Within DFT (PBEsol), GaAg₂Ba in R3̄m is found to have a mean density of states in a window of roughly ±0.4 eV centred on E_F of 0.547 states/eV per atom.